Calculated properties

Task: estimate the DFT-r2SCAN result for HfBa2S4 (I4/mmm).
Answer: ε_elec from r2SCAN 6.06

Task: estimate the DFT-r2SCAN result for RaMg2Sb2O8 (R-3).
Answer: ε_elec from r2SCAN 3.28